Formula  Space group  System  Theory  Result
Rb2MgI4  I4/mmm  -  HSE06+BSE  E_B of the lowest-lying direct exciton 0.827 eV; excitation energy of the lowest-lying bright excitonic state 3.012 eV; refractive index at λ = 589 nm from the Bethe–Salpeter equation 2.071
magnesium metavanadate  No. 38  -  HSE06+BSE  E_B of the lowest-lying direct exciton 1.924 eV; excitation energy of the lowest-lying bright excitonic state 2.065 eV
NaMgBN2  I-4m2  -2.25% uniaxial strain along [001]  HSE06+BSE  E_B of the lowest-lying direct exciton 1.173 eV; excitation energy of the lowest-lying bright excitonic state 3.382 eV; refractive index at λ = 589 nm from the Bethe–Salpeter equation 1.896
TiSnS4  No. 82  -  G0W0+BSE  E_B of the lowest-lying direct exciton 0.359 eV; excitation energy of the lowest-lying bright excitonic state 2.553 eV